Calculated properties

Calculations on Ir$_2$PtNiSi$_4$ [No. 38] (-3.6% biaxial strain in the (010) plane) with PBE yield a calculated E$_g$ of 0.00 eV.
Calculations on GaAl$_4$P$_4$As [No. 160] (at 8 GPa) with PBEsol yield a directionally averaged hole effective mass (harmonic mean) of 0.342 m₀.